Formula	Symmetry	System	Method	Remark	Result
CdMgSe2	P3m1	+1.5% biaxial strain in the (11-20) plane, other dimensions held	GGA-PBE	-	mean distance to the nearest neighbour 2.647 Å; shortest distance from Cd to its first shell of neighbours 2.686 Å; longest distance from Cd to its first shell of neighbours 2.705 Å
Sn2NiCu4Ag	R3m	-	GGA-PBE	-	density of states within about 0.2 eV of the Fermi level 0.309 states/eV per atom
Sn6C	P-31c	-	GGA-PBEsol	doubtful: it includes the strain energy of another functional's geometry	formation energy 0.4 eV per atom
Sn6C5Ge	P3m1	-	GGA-PBE	doubtful: it includes the strain energy of another functional's geometry	formation energy 0.9 eV per atom